Calculated properties

HSE06 predicts that a vacant O site near the interface of SiO2 on the (001) surface of Si0.5Ge0.5 strained to Si (layer: amorphous SiO2, distance from interface 2: 4.5 Å, bonded atoms: 2 Si) (remark: one site in one model; shallow levels aren't counted) has a stable charge across the gap of Si0.5Ge0.5 of 0.00 e.